## cesium manganese fluoride Cs2MnF5 (P4/mmm), Cd_Mn, site fraction 1/4
HSE results
remark: not the ground state; doubtful: the result may owe much to the strain of another method's geometry
calculated widest DOS gap near the Fermi level EF: 1.644 eV
calculated HOMO-LUMO energy gap ΔEHL: 1.644 eV